When PtAl$_{5}$ (space group C2/m, #12) is calculated with EAM (force field), the bulk modulus is 111 GPa.
When Li$_{2}$RaGeSe$_{4}$ (space group I-42m, #121) is calculated with r²SCAN+D3(BJ)-ATM, the hole mass (harmonic mean over directions) is 0.823 m_e.
We ran HSE06 on double perovskite Cs$_{2}$NaInBr$_{6}$ and found that its computed band gap is 3.08 eV.
We ran mBEEF on YTi$_{2}$Al$_{4}$ (space group I4/mmm, #139) and found that its computed band gap is 0.00 eV.
We ran PBEsol on Ti$_{2}$RuNiAl$_{2}$ (space group P-6m2, #187) and found that its density of states within about 0.2 eV of the Fermi level is 0.763 states/eV per atom, its shear modulus (Hill average) is 48.78 GPa, its Young's modulus (Hill average) is 133.0 GPa, its elastic constant C11 is 277.7 GPa, its elastic constant C12 is 142.8 GPa and its elastic constant C13 is 96.44 GPa.
We ran HISS on Cd4Hg2S3TeSe2 (space group Cm) (-1.2% biaxial strain in the (001) plane) and found that its computed smallest direct gap is 1.022 eV, its energy relative to the unstrained cell is 2.383 meV/atom and its mean in-plane stress, positive in tension is -1.158 GPa.
We ran r²SCAN+D4 on wurtzite ZnO (space group P63mc) and found that its computed band gap is 1.25 eV. In experiments on ZnO (P63mc), the band gap is 3.2 eV (bulk).
We ran PBEsol on LaAu$_{4}$In$_{2}$ (space group I4/mmm, #139) and found that its phonon-limited resistivity at 300 K is 20.6 μΩ cm.